MgCd2Se2S in Cmc21, N on Se's site, in the growth that favours it most / r2SCAN+rVV10 with HSE06 band edges (remark: further charges may be stable) / formation energy at the VBM for charge state 0: 3.40 eV / formation energy at the VBM for charge state -1: 4.02 eV
kyawthuite (BiSbO₄) in C2/c, #15, Pb_Bi center / r2SCAN with HSE06 band edges / trap level Et − Ev (0/-): 1.36 eV / trap depth Ec − Et (0/-): 2.93 eV
(112̄0)-oriented Tl₂Pb(SeO₄)₂ surface in R3̄m, #166, outermost layer 2 O, subsurface Tl₂PbSe₂O₄ / r2SCAN+rVV10 / mean in-plane tensile surface stress: 0.5 N/m
(010)-oriented Ba₂RuF₈ surface in C2/m, #12, outermost layer 2 F, subsurface Ba₂RuF₄ / r²SCAN / local moment on the ruthenium atoms nearest the surface: 1.15 μ_B
chalcopyrite AgGaS2 in I-42d, interstitial Ga / r2SCAN with HSE06 band edges (remark: further charges may be stable) / spectral width of the emission at T = 300 K (e⁻ capture, initial q = +2): 0.32 eV
PbTe0.371Se0.629 in Fm-3m, random alloy / r2SCAN+rVV10 / volume per atom: 30.9 Å³ per atom
(101̄1)-oriented YCo₅ surface in P6/mmm, #191, outermost layer half a plane of Co, subsurface Co and Co / r²SCAN / vacuum work function: 4.18 eV
GaSe in R3m, #160 / r2SCAN+rVV10 / E_exf: 15.0 meV Å⁻² / exfoliation energy: 46 meV/atom / monolayer ionization energy: 6.07 eV / single-layer electron affinity: 3.52 eV
(101̄1)-oriented δ-AuSn surface, outermost layer Sn, subsurface Au / r²SCAN / vacuum work function: 4.39 eV
ilmenite-type ZnTiO3 in R-3, Zn vacancy, in the growth that favours it most / r2SCAN with HSE06 band edges (remark: further charges may be stable) / formation energy (EF = Eg/2): 1.31 eV
LaAuSn in P63mc, (10-10) surface, ending in AuSn over 2 La / r²SCAN / vacuum work function: 4.14 eV
TlSrSeCl in R3m, #160 / r2SCAN+rVV10 / E_exf: 17.0 meV Å⁻² / exfoliation energy: 70 meV/atom / exfoliation energy from a more stable stacking: 17.3 meV Å⁻² / vacuum potential jump across the isolated layer: 1.40 eV
α-quartz SiO₂, diffusion of interstitial Cu, 1+ charge state / RPA+ on r2SCAN's orbitals (remark: this method missed its lab check) / barrier height for migration in the [0 0 1] direction: 0.05 eV
y-Y₂Si₂O₇, C_O center, Wyckoff position 2e at (0.99, 0.25, 0.34) / r2SCAN with HSE06 band edges (remark: further charges may be stable) / trap level Et − Ev (4+/2+): 2.66 eV / trap depth Ec − Et (4+/2+): 4.41 eV / trap level Et − Ev (2+/0): 2.76 eV / trap depth Ec − Et (2+/0): 4.31 eV / trap level Et − Ev (-/2-): 4.51 eV / trap depth Ec − Et (-/2-): 2.56 eV
Ba₂LaBiO₆ in C2/m, #12, Sn_Bi center / r2SCAN with HSE06 band edges / trap level Et − Ev (0/-): 1.12 eV / trap depth Ec − Et (0/-): 2.38 eV
Sr₄SbAsO in I4mm, #107, V_Sr center, 4b site (0, 0.5, 0.16) / r2SCAN+rVV10 with HSE06 band edges (remark: further charges may be stable) / trap level Et − Ev (-/2-): 0.39 eV / trap depth Ec − Et (-/2-): 1.35 eV
ScNbO₄ in Pnc2, #30, Sc-site vanadium / r2SCAN with HSE06 band edges / ZPL position for electron capture by a center of charge +2: 2.54 eV / lattice relaxation energy for electron capture by the +2 charge state: 0.88 eV / mean energy of the phonons coupled to electron capture by a center of charge +2: 75 meV / lower bound on the HR factor for electron capture at charge +2: 11.7 / classical electron capture barrier ΔEb (initial charge +2): 0.78 eV / emission peak energy for radiative electron capture in charge state +2: 1.66 eV
Ba4Sn3O10 in I4/mmm, Sb on Sn's site, site 4e at 0 0 0.14 / r2SCAN with HSE06 band edges / trap level Et − Ev (+/0): 3.11 eV / trap depth Ec − Et (+/0): 0.01 eV
two-layer pseudowollastonite (CaSiO₃) in C2/c, #15, V_O center, Wyck. 8f, x/a = 0.23, y/b = 0.4, z/c = 0.39 / r2SCAN with HSE06 band edges (remark: further charges may be stable) / trap level Et − Ev (+/0): 3.05 eV / trap depth Ec − Et (+/0): 3.49 eV
bixbyite In2O3 in Ia-3, interstitial F next to interstitial F / HSE (remark: F_i–F_i can rearrange into a lower defect; shallow levels aren't counted) / lowest stable charge state q_min: -2 e
A-La₂O₃, Sr_La–Zr_La / HSE / magnetic moment (q = 0): 0 μ_B / magnetic moment (q = -2): 0 μ_B
diamond cubic Si in Fd3̄m, #227, Zn_Si–Feᵢ / HSE / trap level Et − Ev (0/-): 0.77 eV / trap depth Ec − Et (0/-): 0.37 eV
Zn3P2S8 in P-4n2, Fe on Zn's site, site 4h at 0 0.5 0.02 / r2SCAN with HSE06 band edges (remark: further charges may be stable) / zero-phonon line for hole capture in charge state -1: 2.47 eV / relaxation energy E_rel (hole capture, initial charge -1): 0.24 eV / mean phonon energy of the q → q + 1 hole-capture transition with q = -1: 45 meV / lower-bound estimate of the Huang–Rhys parameter S for hole trapping in charge state -1: 5.2 / classical barrier for nonradiative hole capture in charge state -1: 5.25 eV / vertical emission energy for radiative hole capture by the -1 state: 2.23 eV
LiHo3Ge2O8F2 in C2/c, F on O's site, site 8f at 0.23 0.41 0.67 / r2SCAN with HSE06 band edges / PL FWHM (300 K, hole capture, initial charge -1): 0.80 eV